Simulation summary

With r2SCAN+rVV10, we obtain for GaAs (110) surface, bare before adsorption, with 17.7 × 10¹⁴ F atoms/cm² adsorbed (1.35 nm² cell) (remark: a rebuilt layer, which a real surface needn't reach; from a provisional projection) an average F-Ga ICOHP for added F bonded to 2 Ga (at least one of them more than 0.6 Å above the F) of -4.29 eV and an average ICOBI-derived bond order between added F and its bonded Ga neighbors (2 in all, at least one more than 0.6 Å above it) of 0.38.